Computed values

DD-r2SCAN predicts that the Lu–Lu complex (Lu_Hf–Lu_Hf) in monoclinic HfO2 (P2_1/c, monoclinic) (μ_tot(q = -1) = 1 μB, μ_tot(q = -2) = 0 μB, q = -2 in a metastable atomic configuration) (remark: one charge is never the lowest (negative U); the pair isn't bound at some charges) has a (−/2−) defect level above the top of the valence band of 1.43 eV and a (−/2−) defect level below the bottom of the conduction band of 5.15 eV.
rev-vdW-DF2 gives the band of the skeletal bend at Zr bonded to six O (mixed with the skeletal bend at Zr bonded to seven O; symmetric Hf-O stretch of O bonded to Hf and two Zr; one mode per cell) at the reacting site after the step O-H* + HfCl4 → O-HfCl3* + HCl on hydroxylated monoclinic ZrO2(001), with 7.5 bridging OH per nm² (1.1 nm² cell) (remark: not checked against measurements; the product may have lower forms) an absolute IR intensity A per cell (E-field perpendicular to the surface) of 98 km/mol.
r2SCAN-D4/SMD//B3LYP-D4 gives the oxidation of the In–P bond in the InP cluster model In(OH)2(H2O)-PH2 by HO2⁻ in water (3 additional explicit water molecules, 1 M etchant, stepwise oxidation) (remark: this method missed its lab check; in ωB97M-V/SMD it lies below a neighboring minimum, so is no barrier from that side; includes the metal's uptake of water; the metal may hold too few waters) a ΔG of TS2 vs. separated reactants (In–O formation, 25 °C) of -350.5 kJ mol⁻¹.
HISS predicts that an unsaturated bond on a Ge atom bonded to three other Ge atoms, close to the interface of HfO2 on Ge(001) (0.6 Å into the Ge from interface 1, the upper (001) face of Ge against HfO2, total charge 0, reaction: Ge-H → H in one of that atom's back bonds) (remark: one path at one site in one model; the bonds that change differ from those named; the reactants have a lower arrangement; not checked against measurements) has an energy of the initial state relative to the neutral passivated site alone of 0.19 eV.
r2SCAN+rVV10 gives one Ar atom in CaMgSi2O6 in the amorphous state (at one cell's bottleneck, in a ring of 2 Mg, 4 Si and 6 O atoms, centred 1.27 Å from the nearest atom of the undisturbed glass, closest contact Ar to O 2.69 Å, at the transition state) (remark: a learned potential made the glass; bonds of the glass change; the top is approximate, as no saddle converged) a Bader charge on Ar of -0.02 e, a largest atomic displacement u_max (glass atoms only) of 1.64 Å and a strain energy stored in the glass of 1.71 eV.
RPBE//rev-vdW-DF2 gives the conversion of gaseous Pt(CH3)2(CO)2 + HCHO into solid Pt and gaseous 3 CO + 2 CH4 (remark: this method missed its lab check, putting depositions too far uphill) a ZPE-uncorrected reaction energy (electronic energies only) of -0.35 eV, a ΔG_rxn (200 °C, each gas at 1 bar) of -2.26 eV, a ΔG_rxn (300 °C, each gas at 1 bar) of -2.63 eV and a ΔG_rxn (400 °C, each gas at 1 bar) of -2.99 eV.
CCSD(T)//ωB97X-D3(BJ) gives IrCl3 + SiH2Cl2 → Ir(SiHCl2)Cl2 + HCl (silylation, gas phase) (remark: not checked against measurements; a large T1 diagnostic; strong spin-orbit coupling is left out; its basis overbinds saddles with such heavy atoms, so the barrier is probably too low) an enthalpy change from the isolated reactants to the transition state of step 2 of 2 on the S = 1 surface at 298 K of -54.4 kJ mol⁻¹.
LDA predicts that wurtzite Al0.75Sc0.25N with Hf on 6.25% of the cation sites and compensating vacancies on 2.08% of the cation sites ((0001) film at -1% biaxial strain, one quasi-random Al32Sc12Hf3N48 cell, lowest unconstrained path found for polarization reversal in 48 formula units) (remark: not checked against measurements) has a polarization reversal barrier of 62.7 meV per formula unit.
r2SCAN+rVV10 gives the reaction Ga-O + H2 → Ga-H + H-O of one molecule with one Ga-O bond in amorphous Ga2O3 (at one 1.87 Å bond picked as typical, with the attacked Ga bonded to 4 O, and the leaving O to 3 Ga at angles of 111° and 121° to the bond, in the product) (remark: a learned potential made the glass; other bonds change too; reducing the cations instead may be far more favourable) a distance between the attacked Ga and the leaving O of 3.12 Å, a distance from the molecule-derived attacking H to the attacked Ga site of 1.88 Å, a H(attacking)–H(transferred) distance of 3.72 Å and a separation between the departing oxygen and the hydrogen being transferred of 0.98 Å.
PBE0-D3(BJ) on r2SCAN+rVV10 geometries gives the reaction P-O + CH3OH → P-OCH3 + H-O of one molecule with one P-O bond in BPSG (Si28B6P4O75 model, Si:B:P = 14:3:2) (attack on P in one PO4 unit, breaking a representative 1.57 Å bond to the O that bridges 1 P and 1 Si at 123°) (remark: the glass is a bond-switching model) a computed HOMO–LUMO gap at Γ of the initial molecule-free cell of 7.81 eV, a computed Γ-point electronic gap of the cell in the initial state (molecule in place, not yet reacted) of 6.48 eV, a computed transition-state band gap at Γ of 7.36 eV and a computed E_g(Γ) of the product cell of 7.74 eV.
PBEsol ΔSCF on r2SCAN+rVV10 geometries gives a C atom (in C3H7O; bonded to 3 H and C; one of 2 alike) of reacted iPrOH (split into C3H7O (on Zn) and H (on O)) on hydroxylated wurtzite ZnO(0001) (5.6 bridging OH/nm²) (at a coverage of 0.92/nm²) (remark: not checked against measurements; the slab has an unscreened polarization field; other products may be lower) a C 1s chemical shift with respect to C bonded to 3 H and C in isopropyl alcohol vapor, averaged over 2 atoms of -2.53 eV.
r2SCAN+rVV10 gives CO2 adsorbed on Ge(100)-(2×1), with one OH and one H on each dimer, and every OH on the same side of the row (coverage 0.78 per nm², intact) (remark: not checked against measurements) an electronic adsorption energy ΔE_ads, exothermic negative of -0.33 eV.
HSE06 gives the B–Sc complex (B_C–Sc_Si) in 4H-SiC (lowest-energy configuration for each charge state) (remark: not checked against measurements) a thermodynamic transition level ε(0/-1) relative to the valence band maximum at a hydrostatic volumetric strain of -1.5% of 1.393 eV, a thermodynamic transition level ε(0/-1) relative to the valence band maximum at a hydrostatic volumetric strain of +1.5% of 1.307 eV, a (0/-1) charge transition level above the VBM at -2% biaxial strain in the (001) plane of 1.423 eV, a (0/-1) charge transition level above the VBM at +2% biaxial strain in the (001) plane of 1.118 eV, a Fermi level above E_V at which the stable charge state changes between 0 and -1, for the lowest-energy defect orientation at -1% strain under uniaxial stress along [100] of 1.331 eV and a Fermi level above E_V at which the stable charge state changes between 0 and -1, for the lowest-energy defect orientation at +1% strain under uniaxial stress along [100] of 1.295 eV.
HSE06 gives Au on Pb's site in Pb2ZrTiO6 (R3m) (on the 3a site with 9 O neighbours at a mean 2.77 Å) (remark: this charge state isn't settled) a d_min(Au–O), q = +3 of 1.98 Å, a Δr(Au) from the lattice site, q = +3 of 1.62 Å, a d_min(Au–O), q = +1 of 1.99 Å, a Δr(Au) from the lattice site, q = +1 of 1.43 Å, a d_min(Au–O), q = -1 of 2.62 Å and a Δr(Au) from the lattice site, q = -1 of 0.26 Å.
r2SCAN gives Be migration by the vacancy mechanism in Ru (P63/mmc) (on Ru's site, paired with a vacancy of Ru) (remark: this method missed its lab check on differences between solutes) a Q with thermal equilibrium vacancies of 4.27 eV and an extrinsic diffusion activation energy (fixed vacancy concentration) of 1.46 eV.
transition-state theory on rev-vdW-DF2 with r2SCAN+rVV10's prefactor predicts that one indium atom adsorbed on a 1T-phase PtSe2 monolayer (remark: the same calculation in r2SCAN+rVV10 missed its lab check on barriers) has a Γ_hop per path in the easiest direction at 25 °C of 9.9e+09 s⁻¹ and a Γ_hop per path in the easiest direction at 100 °C of 2.7e+10 s⁻¹.
DD-r2SCAN gives the Y–Y complex (Y_Zr–Y_Zr) in zircon-type ZrSiO4 (lowest-energy configuration for each charge state) (remark: the spin is unsure; the supercell may bias an open shell's anisotropy; not checked against measurements) a lowest eigenvalue of the elastic dipole tensor in charge state 0 (positive for lattice expansion) of 21.0 eV, an intermediate principal elastic dipole component, charge 0 (sign convention: positive = expansive) of 26.2 eV and a P_1 in the 0 charge state (elastic dipole principal values ordered P_1 ≥ P_2 ≥ P_3, positive for dilatation of the crystal) of 32.5 eV.
PBE0-D3(BJ)//ωB97X-D3(BJ) gives the encounter complex of the gas-phase oxidative addition Rh(Me-amd)(CO) + HF -> RhH(Me-amd)F(CO) (singlet; Me-amd: N,N'-dimethylacetamidinate) (remark: not checked against measurements) a ΔH(298 K) relative to separated reactants of -41.4 kJ mol⁻¹.
r2SCAN molecular dynamics predicts that one impact of a neutral 25 eV Xe atom on Si(100)-(2×1), with one Cl on each dimer atom (incident along the normal, aimed at a point 0.1 Å from the highest Si atom, on a line that passes 0.75 Å from Cl 1.9 Å above the top and 0.10 Å from Si at the top, slab at 0 K, depths below the host's highest atom, negative above it) (remark: one trajectory, not a mean) has a kinetic energy of the substrate at t = 63.2 fs of 13.33 eV, a kinetic energy of the substrate at t = 81.3 fs of 12.19 eV, a kinetic energy of the substrate at t = 201.2 fs of 5.53 eV, a kinetic energy of the substrate at t = 363.2 fs of 5.00 eV, a kinetic energy of the substrate at t = 459.2 fs of 5.55 eV and a kinetic energy of the substrate at t = 579.2 fs of 5.12 eV.
PBEsol on r2SCAN geometries gives vacancy-mediated Ru diffusion in IrSi (Pnma, orthorhombic) (at an Ir lattice site with a paired Ir vacancy, cell axes ordered b < a < c, rich limits bounded by the pure elements or by spontaneously forming vacancies, no competing compounds included) (remark: the same calculation in r2SCAN missed its lab check; an upper bound; diffusion in real samples may be far faster) an activation energy of diffusion with equilibrium vacancies, Ir-rich of 4.72 eV and an activation energy of diffusion with equilibrium vacancies, Si-rich of 3.26 eV.
r2SCAN+rVV10 on rescaled r2SCAN geometries predicts that Br migration by the interstitial mechanism in ZrN (Fm-3m) (at rest Br takes a site of N and pushes that atom out) (remark: not checked against measurements; the small cell strains the interstitial, raising its energy; the small cell strains the saddle, raising its energy) has a migration barrier for 3D diffusion without ZPE correction of 2.87 eV and an activation energy for three-dimensional migration including r2SCAN zero-point energy of 2.87 eV.
r2SCAN gives an O atom (bonded to 2 In and 2 Zn at 1.99 to 2.23 Å) in amorphous oxide with a metal composition of In:Ga:Zn = 2:1:1 (defect-free quenched configuration #8) (remark: such values missed their lab check; a learned potential made the glass; the sign means little, as η is near 1) a ¹⁷O quadrupole coupling C_Q (eQV_zz/h) of -1.65 MHz and a η (EFG) of 0.90.
PBEsol ΔSCF on r2SCAN geometries predicts that an O atom (bonded to 2 Ti at 2.22 to 2.26 Å, 2 Hf at 2.26 Å and 1 La at 2.44 Å; bonded to the added La; 1.6 Å into the orthorhombic Hf0.5Zr0.5O2 from the electrode's outer plane that the polarization points towards) at La on Ti's site (0.3 Å outside the electrode's outer plane that the polarization points towards) in a stack of orthorhombic Hf0.5Zr0.5O2 between TiN(111) electrodes with 5.6 more O per nm² (remark: atoms' shifts narrowly missed their lab check; one small model of the interface; the oxide has a head-to-head domain wall) has a ΔE_B(O 1s) relative to the same atom in the defect-free system of -0.42 eV, an initial-state component of the O 1s CLS vs. the same atom in the defect-free cell of -0.31 eV and a final-state contribution to the O 1s core-level shift relative to the same atom without the defect of -0.11 eV.
PBEsol gives one adsorbed Al atom at an A-type step (square microfacet) of Al(111) with an alternating Al–Bi step edge (remark: the same calculation in r2SCAN+rVV10 missed its lab check on metal adatoms; the adatom is metastable, as it's lower once it enters or rearranges the surface; the added element's arrangement is assumed) an adsorption energy of the adatom attached to the step from the lower terrace, free-atom reference (negative = bound) of -3.452 eV.